formula, space group, functional, calculated lowest direct bandgap [eV]
Ti2Co2SnSe, P-4m2, HSE06 hybrid DFT, 1.34
Ba1 O6 Te2, Cmcm, HSE06 hybrid DFT, 4.00